{"formula": "rock-salt YN", "sg": "Fm-3m", "case": "-3% uniaxial strain along [001]", "xc": "DFT-r2SCAN", "frequency of the lowest Γ-point optical mode (negative values denote imaginary frequencies) [1/cm]": 138.1}
{"formula": "BaTa2O6", "sg": "P-31m", "case": "-0.8% biaxial strain in the (0001) plane", "xc": "DFT-r2SCAN", "frequency of the lowest Γ-point optical mode (negative values denote imaginary frequencies) [1/cm]": 28.97, "orientation-averaged phonon thermal conductivity at 300 K [W m-1 K-1]": 3.778, "lattice thermal conductivity κ_⊥ (normal to c) at 300 K [W m-1 K-1]": 4.558, "lattice thermal conductivity in the c direction at 300 K [W m-1 K-1]": 2.218, "mean phonon thermal conductivity κ_ph at 300 K, excluding phonon-isotope scattering [W m-1 K-1]": 3.782}
{"formula": "CoGeMg", "sg": "P4/nmm, No. 129", "case": "biaxial ε_∥ = +0.75%, (001) plane", "xc": "DFT-HSE06", "frequency of the lowest Γ-point optical mode (negative values denote imaginary frequencies) [1/cm]": 148.6}
{"formula": "CaLa2O6Zr", "sg": "R3, No. 146", "xc": "MACE-MPA-0+D3(BJ) (machine-learned potential)", "frequency of the lowest Γ-point optical mode (negative values denote imaginary frequencies) [1/cm]": 111.7}
{"formula": "CF2Sc2", "sg": "R-3m, No. 166", "xc": "rVV10", "frequency of the lowest Γ-point optical mode (negative values denote imaginary frequencies) [1/cm]": 166.1}
{"formula": "BaPtZn", "sg": "P6_3/mmc, No. 194", "case": "-1% [11-20] uniaxial strain", "xc": "DFT-r2SCAN", "frequency of the lowest Γ-point optical mode (negative values denote imaginary frequencies) [1/cm]": 47.54}
{"formula": "AlCu2S3ScSe", "sg": "P1, No. 1", "xc": "PET-MAD-S 1.6 (machine-learned potential)", "frequency of the lowest Γ-point optical mode (negative values denote imaginary frequencies) [1/cm]": 61.00}
{"formula": "BCo3Zr", "sg": "Pm-3m, No. 221", "xc": "DFT-PBEsol", "frequency of the lowest Γ-point optical mode (negative values denote imaginary frequencies) [1/cm]": 125.4}